Simulation summary

Formula & System & Method & Remark & ¹⁷O quadrupole coupling C_Q (eQV_zz/h) [MHz] \\
\hline
amorphous InGaO_x (In/Ga = 1/1) & O atom (bonded to 1 In and 2 Ga; 2.79 Å from the defect) at an O vacancy holding two H (charge +2; as one H on metal and a hydroxyl; the missing O was bonded to 1 In and 2 Ga; nearest metals Ga at 1.8 Å, Ga at 1.9 Å, In at 2.4 Å, Ga at 3.4 Å and In at 3.8 Å) & HSE06 on r2SCAN geometries & such values missed their lab check; a learned potential made the glass & 5.08 \\